Simulation summary

r2SCAN+rVV10 run on HfSe₃(001)/cubic C(111) interface finished: shortest distance across = 1.99 Å
r2SCAN+rVV10 run on C2/m CuAl(11-2) on R-3m RbLaS2(10-14) finished: shortest distance across = 2.26 Å, interface dipole = 1.61 eV
r2SCAN+rVV10 run on Cmcm ZrSi(001) on C2/c MgGeO3(110) finished: shortest distance across = 1.76 Å, interface dipole = -0.112 eV
r2SCAN+rVV10 run on cubic TaN(100)/RbLuS₂(101̄4) interface finished: shortest distance across = 2.30 Å, interface dipole = 0.939 eV